DFT-PBEsol gives Zr5Sc (space group Cm) (at p = 2 GPa) a DOS within ~0.2 eV of E_F of 0.757 states/eV per atom.
optPBE-vdW predicts that CuAg2SiSe4 (space group I-42m) has a DOS within ~0.2 eV of E_F of 0.687 states/eV per atom.
DFT-HSE06 predicts that BiCoLa4Sb (space group Amm2) (uniaxial strain ε = +3% along [100]) has a DOS within ~0.2 eV of E_F of 0.533 states/eV per atom, a strain-induced change in total energy of 6.497 meV per atom and a uniaxial stress σ (positive in tension) of 2.184 GPa.
DFT (LDA) gives PbNiBiF (space group P4/nmm) a DOS within ~0.2 eV of E_F of 0.642 states/eV per atom.
MS1 gives AgCu3Al3 (space group I4mm) a DOS within ~0.2 eV of E_F of 0.203 states/eV per atom.
BLYP gives tungsten carbide (space group Fm-3m) a DOS within ~0.2 eV of E_F of 0.584 states/eV per atom.
DFT-PBEsol gives InGa2 (space group I4/mmm) a DOS within ~0.2 eV of E_F of 0.413 states/eV per atom and an average Fermi velocity of 13.45 10⁵ m/s.
DFT-r2SCAN gives orthorhombic copper germanium selenide (space group Imm2) (ε = +2.25% along [010], all other strain components zero) a DOS within ~0.2 eV of E_F of 0.127 states/eV per atom, a strain-induced change in total energy of 3.621 meV per atom and a uniaxial stress σ (positive in tension) of 2.523 GPa.
MS0 gives Ga2ZnCu (space group Cmcm) (-2% equibiaxial strain in (010)) a DOS within ~0.2 eV of E_F of 0.242 states/eV per atom.
DFT-r2SCAN gives AlCo7 (space group Fm-3m) a DOS within ~0.2 eV of E_F of 0.671 states/eV per atom, a degree of spin polarisation around E_F of -61.83 %, a C11 of 218.4 GPa, a C12 of 180.3 GPa, a C44 of 138.3 GPa and a largest local spin magnetic moment μ_spin of 1.874 μB.
DFT-HSE06 gives MgHgSe2 (space group Pmmn) a DOS within ~0.2 eV of E_F of 0.052 states/eV per atom.
PBEsol+U gives Ga2Cu2La (space group P4/nmm) a DOS within ~0.2 eV of E_F of 0.669 states/eV per atom.
DFT-PBEsol gives β-GaCo a DOS within ~0.2 eV of E_F of 0.698 states/eV per atom and an average Fermi velocity of 2.639 10⁵ m/s.
DFT-PBEsol predicts that NiPt4Co2Fe (space group P2/m) has a DOS within ~0.2 eV of E_F of 1.146 states/eV per atom, a degree of spin polarisation around E_F of -56.74 % and a largest local spin magnetic moment μ_spin of 2.865 μB.
SCAN gives VNiGe (space group I4/mmm) (keeping the TiVGe lattice) a DOS within ~0.2 eV of E_F of 0.987 states/eV per atom.
v2-sregTM gives Ag3Ir2Co5 (space group P3m1) a DOS within ~0.2 eV of E_F of 0.870 states/eV per atom, a degree of spin polarisation around E_F of -26.39 % and a largest local spin magnetic moment μ_spin of 1.818 μB.
WC predicts that Pd3RuGe4 (space group Pm) has a DOS within ~0.2 eV of E_F of 0.364 states/eV per atom.
DFT-r2SCAN predicts that Pd8Zr (space group I4/mmm) (at p = 2 GPa) has a DOS within ~0.2 eV of E_F of 0.875 states/eV per atom.
DFT-PBEsol predicts that NiPd3Fe3Mn (space group Pmm2) (+2.4% equibiaxial strain in (001), other strain components zero) (remark: doubtful: the average over energy may be far from the value at the Fermi level itself, and can even change the other way) has a DOS within ~0.2 eV of E_F of 0.712 states/eV per atom.
DFT-PBEsol predicts that Heusler LuNi2Sn (space group Fm-3m) (on the lattice of UNi2Sn) has a DOS within ~0.2 eV of E_F of 0.657 states/eV per atom, an average Fermi velocity of 3.973 10⁵ m/s, a Voigt–Reuss–Hill shear modulus of 35.47 GPa, an aggregate Young's modulus Y (VRH) of 96.48 GPa, a C11 of 161.7 GPa and a C12 of 91.27 GPa.
DFT-PBEsol predicts that TiNbW2C3 (space group Cm) has a DOS within ~0.2 eV of E_F of 0.291 states/eV per atom.
r2SCAN-L predicts that barium hexafluoroiridate(IV) (space group R-3m) has a DOS within ~0.2 eV of E_F of 0.764 states/eV per atom, a degree of spin polarisation around E_F of -99.01 % and a largest local spin magnetic moment μ_spin of 0.671 μB.
r2SCAN+SOC gives Au2Rh2Pb4CN (space group I4/mmm) (remark: doubtful) a DOS within ~0.2 eV of E_F of 0.396 states/eV per atom.
PBEsol+SOC gives Eu2O2Te (space group P-3m1) a DOS within ~0.2 eV of E_F of 2.207 states/eV per atom, a largest local spin magnetic moment μ_spin of 6.172 μB and a largest orbital moment magnitude on any atom of 0.875 μB.
DFT-HSE06 gives Ag3AsSe4 (space group P-43m) (remark: doubtful) a DOS within ~0.2 eV of E_F of 0.098 states/eV per atom.
DFT-r2SCAN predicts that SnNiMn (space group F-43m) has a DOS within ~0.2 eV of E_F of 0.600 states/eV per atom, an average Fermi velocity of 5.731 10⁵ m/s, a degree of spin polarisation around E_F of -16.77 %, a Voigt–Reuss–Hill shear modulus of 45.30 GPa, an aggregate Young's modulus Y (VRH) of 118.4 GPa and a C11 of 163.0 GPa.
DFT-HSE06 predicts that Fe2P-type Pt2Ge (space group P-62m) has a DOS within ~0.2 eV of E_F of 0.185 states/eV per atom, a Voigt–Reuss–Hill shear modulus of 45.15 GPa, an aggregate Young's modulus Y (VRH) of 126.4 GPa, a C11 of 259.2 GPa, a C12 of 204.7 GPa and a C13 of 185.0 GPa.
vdW-DF-C09 gives NiCo2Mo (space group P4/mmm) (remark: doubtful: the average over energy may be far from the value at the Fermi level itself, and can even change the other way) a DOS within ~0.2 eV of E_F of 0.849 states/eV per atom.
r2SCAN+rVV10 predicts that Al2Cr3NbC2 (space group P3m1) (-1% equibiaxial strain in (0001)) (remark: doubtful: the average over energy may be far from the value at the Fermi level itself, and can even change the other way) has a DOS within ~0.2 eV of E_F of 0.635 states/eV per atom.
TPSS predicts that Ca3Y (space group P4/mmm) has a DOS within ~0.2 eV of E_F of 1.843 states/eV per atom and an average Fermi velocity of 1.831 10⁵ m/s.
DFT-PBEsol predicts that NiCaSi2 (space group P63/mmc) (ε = +2% along [0001], all other strain components zero) has a DOS within ~0.2 eV of E_F of 0.320 states/eV per atom, a strain-induced change in total energy of 2.211 meV per atom and a uniaxial stress σ (positive in tension) of 2.059 GPa.
DFT-r2SCAN predicts that InCu4Ca (space group F-43m) (at p = 4 GPa) has a DOS within ~0.2 eV of E_F of 0.425 states/eV per atom.